Computed values

formula  symmetry  system  functional  remark  result
HfO2  Pca21  C on O's site next to La on Hf's site, charge 0, spin 1/2, on the O site with 4 Hf at a mean 2.18 Å, about C1 symmetry, nucleus: O with 1 C at 1.41 Å and 3 Hf at 2.27 to 2.32 Å, 1.41 Å from the atom with the most spin  DD-PBE0 on HSE06 geometries  the electron may be partly the host's own  ¹⁷O isotropic hyperfine coupling constant -13.6 MHz; electron–nuclear dipolar coupling constant T for ¹⁷O (A∥ = A_iso + 2T) -22.4 MHz; ¹⁷O NQCC -7.30 MHz; net spin within the atom's Voronoi cell 0.131 electrons
θ-Al2O3  -  Mg–vacancy complex (Mg_Al–V_O), charge 0, spin 1/2, on the O site with 3 Al at a mean 1.83 Å and the Al site with 6 O at a mean 1.93 Å, about C1 symmetry, nucleus: O with 3 Al at 1.74 to 1.89 Å, 1.74 Å from the atom with the most spin, the higher in isotropic coupling's size of 2 such  r2SCAN on HSE06 geometries  this charge is never the stable one; in a test radical the isotropic part was over 25% off the all-electron value  ¹⁷O isotropic hyperfine coupling constant -33.8 MHz; electron–nuclear dipolar coupling constant T for ¹⁷O (A∥ = A_iso + 2T) -6.86 MHz
monoclinic ZrO2  -  Hf–Ti complex (Hf_Zr–Ti_Zr), charge -1, spin 1/2, about C1 symmetry, nucleus: O with 2 Zr at 2.01 to 2.12 Å and 1 Ti at 2.05 Å, 2.05 Å from the atom with the most spin  DD-PBE0 on HSE06 geometries  -  ¹⁷O isotropic hyperfine coupling constant 4.33 MHz; electron–nuclear dipolar coupling constant T for ¹⁷O (A∥ = A_iso + 2T) -1.89 MHz; ¹⁷O NQCC 0.78 MHz; net spin within the atom's Voronoi cell 0.016 electrons
B1 MgO  -  B–vacancy complex (B_Mg–V_O), charge 0, spin 1/2, about Cs symmetry, nucleus: O with 6 Mg at 2.09 to 2.18 Å, 4.55 Å from the atom with the most spin, mean of 2 alike  PBEsol on HSE06 geometries  -  ¹⁷O isotropic hyperfine coupling constant -16.2 MHz; electron–nuclear dipolar coupling constant T for ¹⁷O (A∥ = A_iso + 2T) -1.33 MHz; ¹⁷O NQCC -0.53 MHz; net spin within the atom's Voronoi cell 0.011 electrons